Calculated properties

Q: What does r²SCAN give for a Si dangling bond (backed by three N) with added Cl near the interface of SiO2 on Si3N4 (6.8 Å from interface 1 on the amorphous Si3N4 side) (remark: one site in one model; one charge is only metastable; the glass itself may hold the carrier; a lower structure may be missing; the same calculation in HSE06 missed its lab check)?
A: The (+1/0) charge transition level above the VBM of amorphous Si3N4 is -0.22 eV.